{"compound": "Ca6HgSI6Cl6", "space_group": "R-3, #148", "system": "temperature: 300", "method": "r2SCAN", "lattice thermal conductivity along the most conductive direction at 300 K (BTE, r2SCAN) [W/(m K)]": 0.55, "lowest principal lattice thermal conductivity at 300 K from the phonon Boltzmann equation with r2SCAN force constants [W/(m K)]": 0.53, "ratio of largest to smallest principal lattice thermal conductivity at 300 K from the phonon Boltzmann equation at the r²SCAN level": 1.04, "directionally averaged lattice thermal conductivity κl at 300 K for a monoisotopic composition (Peierls–Boltzmann equation, r2SCAN) [W/(m K)]": 0.54, "average frequency-normalised phonon broadening at 300 K at the r2SCAN level [%]": 5.5, "off-diagonal share of κ_lat at 300 K with the r2SCAN meta-GGA [%]": 37}
{"compound": "aluminum orthoarsenate (AlAsO4)", "space_group": "P3121, #152", "method": "r2SCAN", "lattice thermal conductivity along the most conductive direction at 300 K (BTE, r2SCAN) [W/(m K)]": 7.00, "κ-weighted median phonon MFP (r2SCAN, BTE, 300 K) [nm]": 33.0, "directionally averaged lattice thermal conductivity κl at 300 K for a monoisotopic composition (Peierls–Boltzmann equation, r2SCAN) [W/(m K)]": 4.65, "Γ_4ph/Γ_total of heat-carrying phonons at 300 K (r2SCAN, BTE) [%]": 29}
{"compound": "Ba3HfSiSe7", "space_group": "P63, #173", "system": "temperature: 300", "method": "r2SCAN+rVV10", "lattice thermal conductivity along the most conductive direction at 300 K (BTE, r2SCAN) [W/(m K)]": 1.48, "directionally averaged lattice thermal conductivity κl at 300 K for a monoisotopic composition (Peierls–Boltzmann equation, r2SCAN) [W/(m K)]": 0.91, "Γ_4ph/Γ_total of heat-carrying phonons at 300 K (r2SCAN, BTE) [%]": 11, "κ-weighted median phonon MFP (r2SCAN, BTE, 300 K) [nm]": 16.2, "phononic thermal conductivity κph parallel to the crystallographic a axis at 300 K from the BTE at the r2SCAN level [W/(m K)]": 0.59, "lattice contribution to the thermal conductivity along b at 300 K (Boltzmann transport, r2SCAN meta-GGA) [W/(m K)]": 0.59}
{"compound": "Ra2IBrF2", "space_group": "P4mm", "system": "temperature: 300", "method": "r2SCAN", "lattice thermal conductivity along the most conductive direction at 300 K (BTE, r2SCAN) [W/(m K)]": 1.31, "lowest principal lattice thermal conductivity at 300 K from the phonon Boltzmann equation with r2SCAN force constants [W/(m K)]": 0.63, "ratio of largest to smallest principal lattice thermal conductivity at 300 K from the phonon Boltzmann equation at the r²SCAN level": 2.07, "directionally averaged lattice thermal conductivity κl at 300 K for a monoisotopic composition (Peierls–Boltzmann equation, r2SCAN) [W/(m K)]": 1.09, "r2SCAN BTE mode-averaged phonon linewidth normalized by frequency at 300 K [%]": 3.3, "Wigner coherence term as a fraction of the total lattice thermal conductivity at 300 K (r2SCAN, Boltzmann transport) [%]": 8}